* methylated amorphous SiO2 (a model of SiOCH), with 2.8 Si-CH3 and 1.4 OH per nm², reaction O-H* + Mo(NtBu)2(NMe2)2 → O-Mo(NtBu)2(NMe2)* + HNMe2 (Mo(NtBu)2(NMe2)2 = bis(tert-butylimido)bis(dimethylamido)molybdenum), 1.45 nm² cell, gas at 10 Pa: transition-state theory on rev-vdW-DF2//r2SCAN+rVV10 (remark: this method missed its lab check on sticking probabilities; one patch of a glass that a learned potential made; the slab may have a lower form) log10 of the net rate per site in s⁻¹, ignoring competing reactions (150 °C) 4.1, log10 of the net rate per site in s⁻¹, ignoring competing reactions (250 °C) 3.4, log10 of the net rate per site in s⁻¹, ignoring competing reactions (350 °C) 2.3, log10 of the net rate per site in s⁻¹, ignoring competing reactions (450 °C) 1.5
* a-Al2O3 with a surface OH coverage of 7.2 per nm², reaction O-[C2H6ClSi]* + MoCl5 → O-MoCl4* + [C2H6ClSi]Cl at a full inhibitor layer of dichlorodimethylsilane (bound by SiMe2Cl2 + H* → SiC2H6Cl* + HCl; 3.6 per nm²), less one molecule per cell,, 1.11 nm² cell, gas at 10 Pa: transition-state theory on optB88-vdW//r2SCAN+rVV10 (remark: not checked against measurements; an unconfirmed saddle; one patch of a glass that a learned potential made; the separated products may be too high; the slab has a lower form; with estimated vibrations) log10 of the net rate per site in s⁻¹, ignoring competing reactions (250 °C) -8.8, log10 of the net rate per site in s⁻¹, ignoring competing reactions (400 °C) -7.4, log10 of the net rate per site in s⁻¹, ignoring competing reactions (550 °C) -6.4
* clean W(110) surface, reaction HfCl4 → HfCl3* + Cl* at a full inhibitor layer of methanethiol (bound by MeSH → CH3S* + ½ H2; 8.1 per nm²), less one molecule per cell,, 1.48 nm² cell, gas at 10 Pa: transition-state theory on rev-vdW-DF2//r2SCAN+rVV10 (remark: not checked against measurements; a higher saddle may lie on the way; a lower path may exist; a product has no bond to the surface, and might desorb; an unconfirmed saddle; other bonds change too; the inhibitors move aside, over an unknown barrier; the product can fall back, so it assumes a further step that takes 1 s; the reference layer relaxed to a lower form; with estimated vibrations) log10 of the net rate per site in s⁻¹, ignoring competing reactions (150 °C) -8.1, log10 of the net rate per site in s⁻¹, ignoring competing reactions (250 °C) -9.2, log10 of the net rate per site in s⁻¹, ignoring competing reactions (350 °C) -10.0
* bare TiN(100), reaction [C4H9S]* + Mo(NtBu)2(NMe2)2 → NMe2* + [C4H9S]Mo(NtBu)2(NMe2) (Mo(NtBu)2(NMe2)2 = bis(tert-butylimido)bis(dimethylamido)molybdenum) at a full inhibitor layer of butanethiol (bound by BuSH → C4H9S* + ½ H2; 5.6 per nm²), 1.78 nm² cell, gas at 10 Pa: transition-state theory on optB88-vdW//r2SCAN+rVV10 (remark: not checked against measurements; from a constrained structure, not a true saddle; the final products' energy is unknown; the reference layer relaxed to a lower form; with estimated vibrations) log10 of the net rate per site in s⁻¹, ignoring competing reactions (150 °C) -98.9, log10 of the net rate per site in s⁻¹, ignoring competing reactions (250 °C) -81.4, log10 of the net rate per site in s⁻¹, ignoring competing reactions (350 °C) -69.5
* clean Ru(0001) surface, reaction MoO2Cl2 → MoO2Cl2* (between the inhibitors) at a full inhibitor layer of ethanol (bound by EtOH → C2H5O* + ½ H2; 5.7 per nm²), less one molecule per cell,, 1.57 nm² cell, gas at 10 Pa: transition-state theory on rev-vdW-DF2//r2SCAN+rVV10 (remark: not checked against measurements; from a constrained structure, not a true saddle; the adsorbed precursor is ionized, so this holds only at about one per cell; the inhibitors move aside, over an unknown barrier; the product can fall back, so it assumes a further step that takes 1 s; the top may be a constrained point on the way into the layer; with estimated vibrations) log10 of the net rate per site in s⁻¹, ignoring competing reactions (250 °C) 3.4, log10 of the net rate per site in s⁻¹, ignoring competing reactions (400 °C) 0.2, log10 of the net rate per site in s⁻¹, ignoring competing reactions (550 °C) -2.3
* a-HfO2 with a surface OH coverage of 6.7 per nm², reaction [C6H6N]* + MoCl5 → Cl* + [C6H6N]MoCl4 at a full inhibitor layer of aniline (bound by aniline + OH* → C6H6N* + H2O; 4.2 per nm²), 1.19 nm² cell, gas at 10 Pa: transition-state theory on optB88-vdW//r2SCAN+rVV10 (remark: not checked against measurements; from a constrained structure, not a true saddle; one patch of a glass that a learned potential made; the adsorbed precursor is ionized, so this holds only at about one per cell; the separated products may be too high; with estimated vibrations) log10 of the net rate per site in s⁻¹, ignoring competing reactions (250 °C) -4.5, log10 of the net rate per site in s⁻¹, ignoring competing reactions (400 °C) -3.9, log10 of the net rate per site in s⁻¹, ignoring competing reactions (550 °C) -3.5
* a-TiO2 with a surface OH coverage of 4.1 per nm², reaction O-H* + Hf(NMe2)4 → O-Hf(NMe2)3* + HNMe2 (Hf(NMe2)4 = tetrakis(dimethylamido)hafnium) at a full inhibitor layer of butanethiol (bound by BuSH + OH* → C4H9S* + H2O; 2.7 per nm²), 1.46 nm² cell, gas at 10 Pa: transition-state theory on r2SCAN+rVV10 (remark: not checked against measurements; a lower path may exist; a surface atom is drawn up, over an unknown barrier; from a constrained structure, not a true saddle; one patch of a glass that a learned potential made; the top may be a constrained point on the way into the layer; with estimated vibrations) log10 of the net rate per site in s⁻¹, ignoring competing reactions (150 °C) -3.4, log10 of the net rate per site in s⁻¹, ignoring competing reactions (250 °C) -1.5, log10 of the net rate per site in s⁻¹, ignoring competing reactions (350 °C) -2.2
* amorphous Si3N4 with 4.3 NH2 and 4.3 NH per 100 Å² of surface, reaction EtSH → SEt* + H* (by S-H scission, opening one of the surface's Si-N bonds; EtSH = ethanethiol), 1.16 nm² cell, gas at 10 Pa: transition-state theory on HSE06-D3(BJ)//r2SCAN+rVV10 (remark: r2SCAN+rVV10 missed its lab check on sticking probabilities; its edge-sharing tetrahedra may be unusually reactive; one patch of a glass that a learned potential made; the product can fall back, so it assumes a further step that takes 1 s; the slab has a lower form; with estimated vibrations) log10 of the net rate per site in s⁻¹, ignoring competing reactions (150 °C) -7.6, log10 of the net rate per site in s⁻¹, ignoring competing reactions (250 °C) -8.8, log10 of the net rate per site in s⁻¹, ignoring competing reactions (350 °C) -9.6, log10 of the net rate per site in s⁻¹, ignoring competing reactions (450 °C) -10.2
* clean Mo(110) surface, reaction Hf(NMe2)4 → C8H23HfN4* + H* (by C-H scission; Hf(NMe2)4 = tetrakis(dimethylamido)hafnium) at a full inhibitor layer of butanethiol (bound by BuSH → C4H9S* + ½ H2; 5.9 per nm²), 1.54 nm² cell, gas at 10 Pa: transition-state theory on rev-vdW-DF2//r2SCAN+rVV10 (remark: not checked against measurements; from a constrained structure, not a true saddle; the final products' energy is unknown; the inhibitors move aside, over an unknown barrier; with estimated vibrations) log10 of the net rate per site in s⁻¹, ignoring competing reactions (150 °C) -74.6, log10 of the net rate per site in s⁻¹, ignoring competing reactions (250 °C) -61.5, log10 of the net rate per site in s⁻¹, ignoring competing reactions (350 °C) -52.6